Crystal & Space group & System & Functional & Remark & Relaxation energy (charge -1, from the geometry of charge 0) [eV] & Huang Rhys factor (charge -1, from the geometry of charge 0) \\
\hline
monoclinic hafnium dioxide & P21/c & Zr incorporated on the Hf sublattice, net spin 0 μB at charge 0 and 1 μB at charge -1 & HSE06 & from an extrapolated curve; such values missed their lab check & 0.71 & 15 \\